Calculated properties

According to PBEsol, chlorine at an interstitial site in c-BN (defect charge of +1) (remark: from a small supercell, whose images affect the defect strongly; rough, as an atom is too loosely held to be harmonic; rough, as its distortion may be an artifact of one k-point) has an on-site force constant of Cl along the softest direction of 17.9 eV/Å², an on-site force constant of Cl along the intermediate principal axis of 31.2 eV/Å² and a Cl self-force constant along the stiffest principal axis of 76.2 eV/Å².